Calculated properties

SevenNet-0 (machine-learned potential) run on tetragonal Sr2MgRhO6 in I4/m, #87, V_O^{0} defect (6-fold site), 30-atom cell, chemical potentials of the pure elements (remark: not the ground state) finished: formation energy = 0.68 eV
r2SCAN run on rhombohedral Sc2Zn2O5 in R3m, #160, V_O^{0} defect (site 5 of 5), 36-atom cell, chemical potentials of the pure elements finished: formation energy = 5.53 eV
MACE-MPA-0 (machine-learned potential) run on tetragonal La4Pt in I4/m, #87, C_i^{0} defect, 25-atom cell, chemical potentials of the pure elements finished: formation energy = -0.25 eV
PBEsol run on hexagonal NbNi2Al in P63/mmc, #194, V_Al^{0} defect, 32-atom cell, chemical potentials of the pure elements finished: formation energy = 3.37 eV
PBEsol run on YAuSi in Pnma, neutral O interstitial, 24-atom cell, from the pure elements finished: formation energy = -3.59 eV
PBEsol run on tetragonal LiNi2P2 in I4/mmm, #139, V_P^{0} defect, 25-atom cell, chemical potentials of the pure elements finished: formation energy = 2.69 eV
MACE-MPA-0 (machine-learned potential) run on tetragonal ordered Sn0.2Si0.8 in I-4m2, #119, Si_Sn^{0} defect, 30-atom host supercell, Sn-rich regime finished: formation energy = -0.47 eV
r2SCAN run on rhombohedral Ga2AlBAs4 in R3m, #160, V_Al^{0} defect, 72-atom cell, chemical potentials of the pure elements (remark: doubtful) finished: formation energy = 3.42 eV
HSE06 run on hexagonal ScPdSn in P-62c, #190, Sc_Pd^{0} defect (10-fold site), 36-atom cell, chemical potentials of the pure elements (remark: doubtful: it includes the strain energy of another functional's geometry) finished: formation energy = 3.23 eV
HSE06 run on monoclinic TiSn3S6Se2 in C2, #5, V_S^{0} defect (site 1 of 3), 24-atom cell, chemical potentials of the pure elements (remark: doubtful: it includes the strain energy of another functional's geometry) finished: formation energy = 1.04 eV
HSE06+D3(BJ) run on MgC5P2H16O9Cl2 in P-1, neutral C vacancy (site 3 of 5), 70-atom cell, from the pure elements (remark: doubtful: it includes the strain energy of another functional's geometry) finished: formation energy = 0.83 eV
PBEsol run on monoclinic Pb2CoTeO6 in C2/m, #12, V_O^{0} defect (site 2 of 2), 30-atom cell, chemical potentials of the pure elements finished: formation energy = 1.99 eV
HSE06 run on hexagonal Zr2PtGa3 in P63/mmc, #194, V_Pt^{0} defect, 36-atom cell, chemical potentials of the pure elements (remark: doubtful: it includes the strain energy of another functional's geometry) finished: formation energy = 3.33 eV
r2SCAN+D3(BJ)+SOC run on rhombohedral Y8Sb3PTe4 in R-3m, #166, V_Te^{0} defect (site 1 of 2), 32-atom cell, chemical potentials of the pure elements (remark: doubtful: it includes the strain energy of another functional's geometry) finished: formation energy = 4.38 eV
r2SCAN run on tetragonal Nb2WCrC2 in P4mm, #99, V_C^{0} defect (next to 1 Cr and 5 Nb), 24-atom cell, chemical potentials of the pure elements finished: formation energy = 1.24 eV
BLYP run on rhombohedral Y8As3PS3 in R-3m, #166, H_i^{0} defect, 30-atom cell, chemical potentials of the pure elements (remark: doubtful: it includes the strain energy of another functional's geometry) finished: formation energy = -0.57 eV
r2SCAN+rVV10 run on monoclinic Sc4InAl2N7 in Cm, #8, V_N^{0} defect (site 3 of 7), 42-atom cell, chemical potentials of the pure elements finished: formation energy = 4.53 eV
PBEsol run on orthorhombic CdHg2Te3 in Pmm2, #25, Hg_i^{0} defect, 24-atom cell, chemical potentials of the pure elements finished: formation energy = 1.21 eV
PET-OMAD-S (machine-learned potential) run on triclinic In6NP2As3 in P1, #1, V_In^{0} defect (site 2 of 6), 24-atom cell, chemical potentials of the pure elements finished: formation energy = 3.49 eV
HSE06 run on tetragonal Cs2HgF5 in P4/mmm, #123, V_F^{0} defect (5-fold site), 32-atom cell, chemical potentials of the pure elements (remark: doubtful: it includes the strain energy of another functional's geometry) finished: formation energy = 0.49 eV
r2SCAN-L run on Sc9HfAl2 in P4/mmm, neutral Sc vacancy (site 4 of 4), 24-atom cell, from the pure elements (remark: doubtful: it includes the strain energy of another functional's geometry) finished: formation energy = 1.92 eV
LDA run on monoclinic Cd2HgTe3 in C2, #5, Cd_i^{0} defect, 24-atom cell, chemical potentials of the pure elements (remark: doubtful: it includes the strain energy of another functional's geometry) finished: formation energy = 0.54 eV
r2SCAN+rVV10 run on orthorhombic In2Ga5As6Sb in Imm2, #44, V_As^{0} defect (site 6 of 6), 28-atom cell, chemical potentials of the pure elements (remark: doubtful: it includes the strain energy of another functional's geometry) finished: formation energy = 3.10 eV
HSE06 run on orthorhombic Cd3ZnS3Se in Amm2, #38, V_S^{0} defect (next to 3 Cd and 1 Zn), 32-atom cell, chemical potentials of the pure elements finished: formation energy = 2.47 eV
r2SCAN run on tetragonal SrPd2InSi in P4/nmm, #129, Pd_i^{0} defect, 30-atom cell, chemical potentials of the pure elements finished: formation energy = 0.78 eV
MS-B86bl run on orthorhombic Ba2HgS3 in Pnma, #62, V_S^{0} defect (site 3 of 3), 48-atom cell, chemical potentials of the pure elements (remark: doubtful: it includes the strain energy of another functional's geometry) finished: formation energy = 1.40 eV
LDA run on monoclinic In4BSb5 in Cm, #8, V_Sb^{0} defect (next to 4 In), 30-atom cell, chemical potentials of the pure elements (remark: doubtful: it includes the strain energy of another functional's geometry) finished: formation energy = 2.39 eV
HSE06+D3(BJ) run on monoclinic Nb2W2S3Se5 in Pm, #6, V_Se^{0} defect (site 3 of 5), 24-atom cell, chemical potentials of the pure elements (remark: doubtful: it includes the strain energy of another functional's geometry) finished: formation energy = 3.94 eV
PBEsol run on orthorhombic InAl4PAs4 in Imm2, #44, P_In^{0} defect, 50-atom cell, chemical potentials of the pure elements finished: formation energy = 1.93 eV
N12 run on monoclinic ordered Si0.5Ge0.5 in P21/m, #11, V_Si^{0} defect (next to 2 Ge and 2 Si), 48-atom host supercell, Ge-rich regime (remark: doubtful: it includes the strain energy of another functional's geometry) finished: formation energy = 2.57 eV
HSE06 run on monoclinic MgMn2Cl6 in C2/m, #12, V_Cl^{0} defect (next to 1 Mg and 2 Mn), 36-atom cell, chemical potentials of the pure elements (remark: not the ground state; doubtful: it includes the strain energy of another functional's geometry) finished: formation energy = 4.88 eV
r2SCAN+SOC run on tetragonal LaTiAlGe2 in I-4m2, #119, V_Ti^{0} defect, 25-atom cell, chemical potentials of the pure elements (remark: doubtful: it includes the strain energy of another functional's geometry) finished: formation energy = 1.16 eV